Computed values

crystal & space group & theory & computed absorption edge offset above Eg [eV] & energy at which direct absorption first reaches 10 per micrometre [eV] & direct absorption coefficient at 589 nm [per μm] & ideal solar cell efficiency η (thickness L = 0.5 μm, direct absorption) [%] \\
\hline
CsScTe₂ & R-3m & r2SCAN shifted to the HSE06 gap + spin-orbit coupling & 0.62 & 2.23 & 6.4 & 15.0 \\